First-principles data

crystal; symmetry; case; theory; remark; result
Fe3Co2Pt; Cmmm, orthorhombic; -; PBE; -; volume 12.4 Å³/atom
Ga4P3Sb; Amm2, orthorhombic; lattice parameters set to Ga4P3As values; GFN1-xTB (tight binding); -; lowest optical phonon at the zone centre (negative if imaginary) 24.00 cm⁻¹
bcc In; -; -; PBE; doubtful; energy relative to the I-43m structure 4.33 meV/atom
TaNb3Co12; Pmm2, orthorhombic; -1.2% strain applied along the [010] axis; SevenNet-0 (machine-learned potential); -; "energy relative to the unstrained cell 0.668 meV/atom; uniaxial stress, positive in tension -1.542 GPa"
Y3FeIr5; R-3, rhombohedral; -; PBE; -; calculated gap between filled and empty bands at the mesh's k-points, which can be wider than the band gap (0 if under 0.1 eV) 0.00 eV
NiZr; Pm-3m, cubic; -; PET-OMat-S (machine-learned potential); -; "shear modulus (Hill average) 18.28 GPa; Young's modulus (Hill average) 52.43 GPa; elastic constant C11 143.1 GPa; elastic constant C12 128.1 GPa; elastic constant C44 32.74 GPa; Poisson's ratio (Hill average) 0.434"
PbCdSe2; P3m1, trigonal; -; HSE06; -; calculated band gap 1.60 eV
LiCuTi4S8; F-43m, cubic; +1% strain applied along the [111] axis; PET-OMAD-S (machine-learned potential); -; "energy relative to the unstrained cell 0.454 meV/atom; uniaxial stress, positive in tension 0.838 GPa"